{"compound": "C₁₃H₁₂O₃", "space_group": "P2₁, #4", "method": "r2SCAN+SOC", "valence spin splitting [meV]": 0.00, "conduction spin splitting [meV]": 0.00}
{"compound": "Ba₂Si₂O₅(OH)₂·H₂O", "space_group": "Fdd2, #43", "method": "r2SCAN+SOC", "valence spin splitting [meV]": 0.00, "conduction spin splitting [meV]": 0.00}
{"compound": "Cs₂GaBr₅", "space_group": "I4mm, #107", "method": "r2SCAN+SOC", "valence spin splitting [meV]": 0.00, "valence spin splitting coefficient α [eV Å]": 0.06, "conduction spin splitting [meV]": 0.00}
{"compound": "BSeS", "space_group": "P1̄, #2", "method": "r2SCAN+SOC", "valence spin splitting [meV]": 0.00, "valence spin splitting coefficient α [eV Å]": 0.00, "conduction spin splitting [meV]": 0.00, "conduction spin splitting coefficient α [eV Å]": 0.00}